First-principles data

Cu<sub>3</sub>AsTe<sub>4</sub> (I-42m)
functional: BEEF-vdW
remark: doubtful: it includes the strain energy of another functional's geometry
formation energy: -0.02 eV per atom

ordered Ga<sub>0.6</sub>Al<sub>0.4</sub>As (I-4m2), (001)-plane biaxial strain: +2%
functional: r2SCAN
lattice constant a: 4.094 Å
lattice constant c: 27.78 Å
density: 4.548 g/cm³
mean distance to the nearest neighbour: 2.472 Å
shortest distance from Ga to its first shell of neighbours: 2.474 Å
longest distance from Ga to its first shell of neighbours: 2.478 Å

NaLiGaSbS<sub>4</sub> (P2/m)
functional: HSE06
density: 3.750 g/cm³
mean distance to the nearest neighbour: 2.594 Å
lattice constant a: 6.531 Å
lattice constant b: 3.724 Å
lattice constant c: 6.710 Å
β of the conventional cell: 108.4 °

SrTiNiAs2 (I-4m2)
functional: rMS-RPBEl
calculated band gap: 0.00 eV